Formula  System  Theory  Remark  Transition-state energy relative to the separately adsorbed reactants [eV]
reaction MoOF<sub>4</sub>* + B* → MoOF<sub>3</sub>* + BF* on Mo(110) precovered with 23.2 B per nm²  1.12 nm² cell  RPBE//rev-vdW-DF2  the barrier may be too high, as the path starts above the reactants' lowest state; the barrier may be too low, as DFT didn't follow the whole path; DFT didn't follow the whole path  0.55
elementary step RuHCl3* + H* → RuCl3* + H2* on Ru(0001)  -  RPBE//rev-vdW-DF2  only an estimate, as no saddle converged; further bonds break past the saddle  1.06